Simulation summary

Calculations on a Zn atom (bonded to 4 O at 1.87 to 2.19 Å) (the lower in coupling of 2 such) in InGaZnO4 (amorphous) (quenched structure 2, no defects) with LAK on r2SCAN geometries (remark: such values missed their lab check; a learned potential made the glass) yield a ⁶⁷Zn quadrupolar coupling constant C_Q of -31.8 MHz.